DFT results

1. tetragonal Mn5Nb4Zr (No. 123): MS-PBEl density of states within about 0.2 eV of the Fermi energy 0.348 states/eV per atom